Calculated properties

* 5-atom Cu cluster on bare β-Mo₂N(001), most stable flat-lying geometry: PBEsol minimum intra-cluster Cu-Cu bond length 2.75 Å, d_min to surface N 1.96 Å, Σq_Bader over the cluster atoms -0.94 e, μ_spin(cluster), Hirshfeld 0.0 μB, E_adh (vs. isolated cluster at its as-adsorbed geometry, positive if bound) 13.34 eV